SnSi2 (space group I4/mmm) by PBEsol → mean density of states in a window of roughly ±0.2 eV centred on EF 0.463 states/eV per atom, ⟨vF⟩ 12.45 10⁵ m/s, E − E(Pm) 168.0 meV atom⁻¹